Simulation summary

HSE predicts that an O vacancy near the o-HfO$_{2}$(100)/a-SiO$_{2}$ interface (distance to interface 2 = 3.3 Å, in a-SiO$_{2}$, Si coordination number 2) (remark: one site in one model; shallow levels aren't counted) has a thermodynamically stable charge state at E$_{F}$ = E$_{VBM}$ of orthorhombic HfO$_{2}$ of 2 e and a favoured charge state with the Fermi level at the conduction band edge of orthorhombic HfO$_{2}$ of 0.00 e.